## CH3CH2C* → CH3CHC* + H* on Mo(321)
rev-vdW-DF2 results
remark: not checked against measurements
ΔE_rxn (species adsorbed separately): -0.54 eV

## InN, As interstitial defect (As_{i})
r²SCAN results
nearest-neighbor As-N distance (charge state +3): 1.89 Å

## Al substituting for Si at the coincidence interface of Si-terminated CoSi2(111) with Ru(0001), one solute atom per 0.86 nm², matched at 7:13 surface cells, rotated by 5.2°, Ru strained by 2% and 2%
GGA-PBEsol results
remark: not checked against measurements; an idealized interface, with no sites tried inside the Ru
impurity segregation energy at the most favourable site with respect to a substitutional lattice site in bulk CoSi2 (negative = exothermic): -0.28 eV

## adatom of silicon on the Si-terminated (011) facet of PdSi in the MnP structure, bulk-terminated, minimum-surface-energy termination
r²SCAN results
remark: this method missed its lab check on pure metals' adatoms; this ideal face wouldn't be stable in equilibrium
hopping barrier along [100]: 0.71 eV
migration energy barrier transverse to [100]: 0.68 eV

## D0a AlCu3, with lattice parameters ordered a < b
r²SCAN + Boltzmann transport results
remark: this method missed its lab check
electron-phonon resistivity at 373 K along [100]: 4.50 micro-ohm cm
phonon-limited electrical resistivity along b at 373 K: 6.71 micro-ohm cm
phonon-limited electrical resistivity along c at 373 K: 6.68 micro-ohm cm
phonon-limited electrical resistivity at 373 K, averaged over directions: 5.76 micro-ohm cm

## hydroxylated monoclinic HfO2(001) with a bridging OH coverage of 7.6 per nm², etch step *Hf + *OH + HF(g) → *Hf-F + H2O(g) (HF turning OH into H2O), periodic surface cell, 1.06 nm² in area
r²SCAN+rVV10 results
q_Bader(O, reacting atom) at the TS: -1.34 e
q_Bader(F, reacting atom) at the TS: -0.78 e
q_Bader(H, reacting atom) at the TS: 0.69 e

## amorphous InGaZnO4 (cooled at 3 K/ps), In atom (bonded to 5 O; to 6 O without the defect; 2.58 Å from the defect) at an O vacancy holding one H (charge +1; as H on metal; the missing O was bonded to 2 In, 1 Ga and 1 Zn; nearest metals Ga at 1.6 Å, Zn at 2.0 Å, In at 2.2 Å, In at 2.6 Å and Zn at 3.3 Å)
r²SCAN results
remark: not checked against measurements; a learned potential made the glass; without the cell's charged background, about 0.2 eV higher per unit of positive charge; with the core hole its sign may differ
initial-state In 1s core-level shift (CLS) from the mean In binding energy in the defect-free film: 0.43 eV
In 1s binding energy shift without final-state effects, relative to the same atom in the absence of the defect: 0.27 eV

## zinc-blende SiGe, Ru replacing Si (RuSi), ordered phase of the alloy, minimum-energy defect configuration at each q
HSE results
remark: the same atoms are lower as another defect; not checked against measurements
hydrostatic strain-induced shift in formation energy for charge state q = -1 at ΔV/V = +1.5%, with E_F at the valence band maximum: 2 meV
formation energy at -1% strain under [110] uniaxial stress relative to the unstrained crystal, charge state -1, energetically most favourable orientation, Fermi level at the valence band maximum: -97 meV
formation energy at +1% strain under [110] uniaxial stress relative to the unstrained crystal, charge state -1, energetically most favourable orientation, Fermi level at the valence band maximum: -101 meV

## NH3* + O* → NH2* + OH* on Rh(111)
rev-vdW-DF2 results
remark: this method missed its lab check; a lower minimum lies just before the saddle
activation barrier from reactants adsorbed at infinite separation: 1.04 eV

## aqueous conversion of [Fe(C7H6N2)(OH)(H2O)4]²⁺ (octahedral, sextet, ligand bound by 1 ring N, protonated at ring N) to [Fe(C7H6N2)(OH)(H2O)3]²⁺ (trigonal bipyramidal, sextet, ligand bound by 1 ring N, protonated at ring N), balanced by liquid water; ligand, in any protonation state: benzimidazole
PBE0-D3(BJ)/SMD//B3LYP-D4 with no outer waters results
remark: not checked against measurements
standard Gibbs energy difference (products − reactants) at 25 °C: 14.3 kJ/mol

## CeO2 (space group Fm-3m, #225), fluorite structure, uniaxial tension along [110], all other stress components relaxed
r²SCAN results
ΔV/V_0 at 1% tensile strain: 0.3 %
ΔV/V_0 at 2.5% tensile strain: 0.8 %
ΔV/V_0 at 5% tensile strain: 1.7 %
ΔV/V_0 at 7.5% tensile strain: 2.8 %
ΔV/V_0 at 10% tensile strain: 4.0 %
ΔV/V_0 at 12.5% tensile strain: 5.3 %

## alpha-Al2O3 (space group R-3c, #167), pair made of an Al monovacancy and C replacing Al (VAl–CAl), charge +3, spin 5/2, about C1 symmetry, nucleus: O with 3 Al at 1.89 to 2.00 Å, with the most spin, mean of 3 alike
DD-PBE0 on HSE06 geometries results
a_iso(¹⁷O): -12.4 MHz
electron–nuclear dipolar coupling constant T for ¹⁷O (A∥ = A_iso + 2T): -25.2 MHz
¹⁷O quadrupolar coupling constant C_Q: -13.1 MHz
spin density integrated over the atom's Voronoi cell: 0.830 electrons